Calculated properties

| crystal | symmetry | system | method | result |
|---|---|---|---|---|
| Al1 Ga2 In1 O6(001) surface | C2/c | d_slab = 10.4 Å | HISS | theoretical direct gap Eg,dir 4.256 eV |
| Pb12 S10 Se1 Te1 | C2/m | - | DFT-HSE06 | E_f -0.54 eV atom⁻¹ |